Computed values

compound  method  relative energy (starting structure = 0) [eV]
SiO2: α-quartz with 1 C and 2 H added, in charge state +2, structure ae474f  r2SCAN  -0.41
Si: silicon with 2 B and 1 N added, and 2 Si removed, in charge state −1, structure 55c22f  Ours   (PBEsol)  -0.03
CdTe with 2 Cl added and 3 Te removed (q = +2, structure 483948)  Ours   (PBEsol)  -0.31
MoS2: monolayer MoS2 with 2 C and 2 H added, and 2 S removed, structure 7c1d44  r2SCAN  -0.54
Al2O3: α-Al2O3 with 1 F and 2 O added, in charge state −1, structure eea4b2  r2SCAN  -0.11
Ru: the Ru(0001) surface with 1 C, 2 N and 2 H added, structure 06a452  Ours   (PBEsol)  -0.28
HfO2: monoclinic HfO2 with 4 O added, structure a7abc1  Ours   (PBEsol)  0.60
Cu: the Cu(111) surface with 2 C and 2 O added, and 1 Cu removed, structure f94cdf  r2SCAN  -0.17
GaN: GaN with 1 C, 1 Ga and 1 O added, and 2 N removed, in charge state +1, structure 2025d8  Ours   (PBEsol)  -0.91
GaAs: GaAs with 1 B and 2 H added, and 1 Ga removed, in charge state −2, structure 2fd224  r2SCAN  -1.65
SiC: 4H-SiC with 2 C added, structure 8611a7  Ours   (PBEsol)  -4.60
WSe2: monolayer WSe2 with 1 Au, 1 F and 2 W added, and 3 Se removed, structure c1a727  Ours   (PBEsol)  -0.55